LAK on r2SCAN geometries run on amorphous In-Ga oxide (In:Ga = 2:1), Ga atom (bonded to 5 O; 3.61 Å from the defect) at interstitial H (charge -1; as a hydroxyl; nearest metals Ga at 2.4 Å, In at 2.7 Å, In at 2.8 Å, Ga at 2.8 Å and In at 3.0 Å) (remark: such values missed their lab check; a learned potential made the glass; it may ionize in a larger cell; metals trap two of the electrons, and in HSE06 such forms are almost never as stable as charge +1; the sign means little, as η is near 1) finished: nuclear quadrupole coupling constant C_Q of ⁷¹Ga = 13.6 MHz
TASK run on a-SiO2/a-InGaZnO4 interface with a nearby oxygen vacancy, a-InGaZnO4 side of interface 1, d = 6.4 Å (remark: one site in one model; the glass itself may hold the carrier; the defect moves or rebonds away from this site; a lower structure may be missing; the same calculation in HSE06 missed its lab check) finished: trap energy ET − EV for the +2/0 transition, with respect to the a-InGaZnO4 valence band = 2.46 eV
DD-r2SCAN run on monoclinic zirconia (space group P21/c), (C_O + Y_Zr) complex, lowest-energy structure taken separately for each charge (remark: the supercell may bias an open shell's anisotropy; not checked against measurements) finished: lowest principal value of the force dipole tensor at defect charge q = 0 (positive when it dilates the crystal) = 6.3 eV, middle principal value of the elastic dipole tensor Pij at q = 0 (positive = expands the crystal) = 12.6 eV, largest principal value of the elastic dipole tensor in charge state 0 (positive for lattice expansion) = 20.3 eV
DD-r2SCAN run on B4 zinc oxide, P_O defect, μ_tot(q = +4) = 1 μB, μ_tot(q = +3) = 0 μB (remark: it has rearranged away from the named sites; one charge is never the lowest (negative U); the same atoms are lower as another defect; an unsure charge correction; one vibration describes it poorly; such values missed their lab check) finished: Huang–Rhys factor on the q = +4 potential energy surface, starting from the q = +3 structure = 86, effective vibrational quantum ħΩ at charge +4 along the generalized coordinate Q between charge states +4 and +3 = 11 meV, Huang–Rhys factor on the q = +3 potential energy surface, starting from the q = +4 structure = 57, effective vibrational quantum ħΩ at charge +3 along the generalized coordinate Q between charge states +4 and +3 = 18 meV, spectral width of the emission at T = 0 K (e⁻ capture, initial q = +4) = 0.30 eV
harmonic transition-state theory on r2SCAN+rVV10//rev-vdW-DF2 run on surface reaction CH3CH2I_ads → CH2CH2I_ads + H_ads on Ru(0001) with 4.9 × 10¹⁴ cm⁻² of preadsorbed C2H5, in-plane cell area 1.02 nm² (remark: the same calculation in rev-vdW-DF2 missed its lab check on clean surfaces' barriers; the layer has a lower arrangement that the search missed; the barrier may be too high, as the path starts above the reactants' lowest state; the search may have missed a lower arrangement of the layer) finished: log10 of the forward rate constant in s⁻¹ at 200 °C = 1.4, log10 of the forward rate constant in s⁻¹ at 300 °C = 3.3, log10 of the forward rate constant in s⁻¹ at 400 °C = 4.6
DFT (r2SCAN) run on added oxygen atom in amorphous Ta39Al14N47, in one cell, at the highest saddle of the easiest endless path, with nearby atoms Ta 2.01, Ta 2.03, Ta 2.11, Ta 2.45 Å away, without zero-point energy (remark: not checked against measurements; a lower path may have been missed; for H in metallic glasses such barriers are mostly above the measured ones; a learned potential made the glass) finished: activation energy Qp for permeation from gaseous triplet O2 on a per-atom basis = -1.57 eV
RPBE//r2SCAN+rVV10 run on amorphous Si3N4 with 4.3 NH2 and 4.3 NH per nm², etch step (*N)2SiF2 + HF(g) + H2O(g) → (*N)SiF3 + *NH + H2O(g) (HF breaking the Si-N back bond, with H2O as the proton's relay; once the site has reacted with 1 HF), at the Si that starts bonded to F at 1.59, F at 1.60, N at 1.71 and N at 1.73 Å, whose 1.71 Å bond breaks, 1.16 nm² cell (remark: not checked against measurements; its edge-sharing tetrahedra may be unusually reactive; one patch of a glass that a learned potential made; one site of one small amorphous model; the surface is metastable, as it has a lower form) finished: ΣE(isolated products) − ΣE(isolated reactants) = -0.49 eV, ΔE_rxn from isolated reactants to adsorbed products (before desorption) = -0.58 eV
r2SCAN + one-dimensional multiphonon theory with HSE06 coupling run on diamond cubic silicon, (Bi_Si + C_i) complex, μ_tot(q = 0) = 1 μB, μ_tot(q = -1) = 0 μB (remark: other routes probably dominate; such values missed their lab check badly, and real capture can be far faster) finished: direct multiphonon-emission cross section for conduction-band electron capture at 300 K, q = 0 = 1.5e-15 cm²
RPBE//rev-vdW-DF2 run on CH3O* dissociation to HCHO* + H* on the (110) face of Al-terminated D0₂₃ (ZrAl3-type) ZrAl3 (remark: not checked against measurements) finished: reaction energy for separately adsorbed reactants and products = 0.85 eV
LAK on r2SCAN geometries run on amorphous indium-gallium oxide (1:5 In:Ga), O atom (bonded to 1 In and 2 Ga; 3.70 Å from the defect) at interstitial H (charge +1; as a hydroxyl; nearest metals Ga at 2.4 Å, Ga at 2.5 Å, Ga at 2.6 Å, Ga at 3.0 Å and Ga at 3.4 Å) (remark: such values missed their lab check; a learned potential made the glass) finished: C_Q (e²qQ/h) of ¹⁷O = 3.88 MHz
HSE06 ΔSCF on r2SCAN geometries run on zinc-blende Si0.5Ge0.5 (space group F-43m), (Ga_Si + O_i) complex, an ordered alloy, charge -1, atom: O with 1 Si at 1.61 Å and 1 Ge at 1.82 Å, part of the defect (remark: such values missed their lab check; one k-point can split like atoms by about 0.3 eV) finished: O 1s XPS chemical shift vs. interstitial O (q = 0) = -0.39 eV
PBEsol at r2SCAN's lattice run on 3C-silicon carbide, (N_C + H_i) complex, 3C polytype, charge 0, C2v symmetry, local vibrational mode: the 3rd highest of 4 finished: harmonic vibrational wavenumber = 1332 1/cm
LC-ωPBE-D3(BJ)/SMD//B3LYP-D4 run on the aqueous cleavage of the Si-N bond of SiF3-N(SiH3)2 (a cluster model of silicon nitride) by HF, 2 further explicit waters, etchant at 1 mol/L, associative path (remark: this method missed its lab check; the change with temperature is unreliable; ωB97M-V's Si-N barriers are far below those from measured etch rates) finished: log10(k_Eyring/s⁻¹) per bond at 80 °C with 1 mol/L etchant = 6.2
r2SCAN with HSE06 band edges run on ordered Mg0.25Zn0.75Se (space group P-43m), P_Zn defect, ordered alloy, chemical potentials referenced to the elemental phases (remark: not checked against measurements) finished: formation energy with the Fermi level at midgap = 3.56 eV, most stable charge state with the Fermi level at midgap = 1 e
PBEsol ΔSCF on r2SCAN+rVV10 geometries run on uncovered (111) face of iridium, W atom (bonded to 4 N, and to Ir of the surface) of intact adsorbed W(NtBu)2(NMe2)2, coverage 0.63 × 10¹⁴ cm⁻² (remark: not checked against measurements; less sure for a transition metal in a compound) finished: core-level W 4f7/2 binding-energy shift (relative to W bonded to 4 N in gaseous W(NtBu)2(NMe2)2, after adding the adsorbate-free surface's work function) = 0.13 eV
rev-vdW-DF2 run on bare Al(111), ordered monolayer of the carboxylic acid C19H38O2 (R-COOH → RCOO* + ½ H2, R = octadecyl), 3.63 molecules per nm², 1 per cell finished: tail gauche bond count = 0 per cell, mean number of adsorbate–substrate bonds = 2 per molecule, average length of the bonds between the molecule's oxygen and surface aluminum = 1.92 Å